First-principles data

amorphous mixed oxide of indium, gallium and zinc in the atomic proportions 5:1:6, O atom (bonded to 4 In; 3.70 Å from the defect) at interstitial H (charge +1; as a hydroxyl; nearest metals Zn at 2.4 Å, Zn at 2.5 Å, In at 2.5 Å, Zn at 2.5 Å and Ga at 2.6 Å); HSE06 on r2SCAN geometries (remark: such values missed their lab check; a learned potential made the glass); ¹⁷O NMR quadrupolar coupling parameter C_Q -2.91 MHz
CHNH2_ads → CNH2_ads + H_ads on aluminum-terminated Al3Ta(110); harmonic transition-state theory on optB88-vdW//rev-vdW-DF2 (remark: the same calculation in rev-vdW-DF2 missed its lab check on barriers); 200 °C forward rate constant, log10(k/s⁻¹) 5.4; 300 °C forward rate constant, log10(k/s⁻¹) 6.9; 400 °C forward rate constant, log10(k/s⁻¹) 7.9; log10 of the backward rate constant in site⁻¹ s⁻¹ at 300 °C and unit coverages 12.4
substitutional Al on an In site with added H near the amorphous Al2O3/amorphous In3GaZn2O8 interface, at a depth of 2.3 Å in amorphous In3GaZn2O8 from interface 1; r²SCAN (remark: one site in one model; not checked against measurements); binding energy relative to interstitial H 5.3 Å into amorphous In3GaZn2O8, bound positive, Fermi level at the amorphous In3GaZn2O8 valence band edge -0.01 eV; energy to release H to an interstitial site 5.3 Å into amorphous In3GaZn2O8, Fermi level at mid-gap of amorphous In3GaZn2O8 0.13 eV; EB, positive when bound, relative to interstitial H 5.3 Å deep in amorphous In3GaZn2O8, EF = E_CBM of amorphous In3GaZn2O8 0.13 eV
Si dangling bond (backed by two Ge and one O) with added S near the interface of HfO2/SiO2 on Si0.75Ge0.25(001) strained to Si, lower Si0.75Ge0.25 (001) face against SiO2, interface 4, 0.4 Å into Si0.75Ge0.25; r²SCAN (remark: one site in one model; shallow levels aren't counted; a lower structure may be missing); thermodynamically stable charge state for all Fermi levels in the Si0.75Ge0.25 gap -1 e